First-principles data

Compound  Space group  System  Functional  Remark  Result
Cs2 O4 U1  No. 139  niobium-for-uranium substitution, 1-in-5 replacement  DD-r2SCANH  -  net spin moment of the cell 1 μB
Zr3Ti3GeSi2  P31m  Ta substituting for Ti, 1 in 9  rev-vdW-DF2  -  density of states within about 0.4 eV of the Fermi level 0.720 states/eV per atom
Al1 In1 S2  No. 140  -  r2SCAN+D4  -  volume 22 Å³ per atom
Pt3 Rh1 Sb8  No. 148  neutral antimony vacancy (next to 3 Pt and 1 Sb), 24-atom host supercell  r2SCAN  -  mean outward shift of the defect site's first shell of neighbours 0.074 Å; largest shift of a host atom 0.098 Å
Ca1 Ga3 Ru2(110)  No. 63  18.1 Å slab  PBEsol  -  work function 3.8 eV
Al4 Ni1 Sc2 Si2  No. 139  -  PBEsol  -  volume 16 Å³ per atom
Pb1 S2 Sn1  No. 47  neutral tin on the lead site (site 1 of 2), 24-atom supercell, referenced to the pure elements  WC  doubtful: it includes the strain energy of another functional's geometry  formation energy 0.2 eV
perovskite LuGaO3(100)  -  11.0 Å slab  TM  -  ionization energy 6.2 eV
Pd2 Ta1  No. 71  lead-for-tantalum substitution, 1-in-9 replacement  mBEEF  -  density of states within about 0.4 eV of the Fermi level 0.562 states/eV per atom
CuGePS  R3m  -  HISS  -  calculated smallest direct gap 1.101 eV
Mo6 Ta1  No. 148  -  PET-OMat-S (machine-learned potential)  -  shear modulus (Hill average) 102.8 GPa; Young's modulus (Hill average) 270.0 GPa; elastic constant C11 375.3 GPa; elastic constant C12 169.0 GPa; elastic constant C13 184.8 GPa; elastic constant C33 348.6 GPa
O5 Sc2 Sr2(001)  No. 12  11.1 Å slab  PBEsol  -  electron affinity 2.0 eV
LaSeS  Cm  -  evGW@r2SCAN  -  calculated band gap 3.0 eV
PbFCl-type YOCl  -  neutral yttrium vacancy, 24-atom host supercell  PBEsol  -  net spin moment of the cell 3 μB; largest spin moment on one atom 0.429 μB
La3 Sr1 Zn2  No. 123  -  r2SCAN  -  density of states within about 0.2 eV of the Fermi level 1.219 states/eV per atom
C3 Fe1 La3(001)  No. 63  10.9 Å slab  HSE06  doubtful: it includes the strain energy of another functional's geometry  surface energy 0.9 J/m²
Pt1 Si1 Y2  -  slab cut parallel to the (001) plane, thickness: approx. 7 Å, indexing: ordered cell, substitution: Lu for outermost Y  r2SCAN  -  density of states within about 0.2 eV of the Fermi level 0.350 states/eV per atom
S5 Se3 Sn3 W1  No. 8  neutral tungsten on the tin site (next to 5 S and 1 Se), 24-atom supercell, referenced to the pure elements  rev-vdW-DF2  doubtful: it includes the strain energy of another functional's geometry  formation energy -0.9 eV
Co3 Ni3 W2  No. 155  -  r2SCAN+rVV10  -  density of states within about 0.2 eV of the Fermi level 0.650 states/eV per atom
Co4 Cu1 Ga5(110)  No. 123  4.0 Å slab  r2SCAN+rVV10  -  magnetic moment 0.6 μB per atom
Bi4 Ga4 Ge4 S1 Se3  No. 156  -  rev-vdW-DF2  -  energy of mixing from GeGaBiSe and GeGaBiS in the P3m1 structure -0.697 meV/atom
K1 Sb1 Sr1(11-20)  No. 194  11.5 Å slab  HSE06  -  calculated band gap 0.6 eV
TiAuAl  P63/mmc  (11-20) surface, 8.8 Å film  PET-OMAD-S (machine-learned potential)  -  surface energy 1.7 J/m²
Ba3 Bi4 In2(010)  No. 12  9.8 Å slab  PBEsol  -  surface energy 0.5 J/m²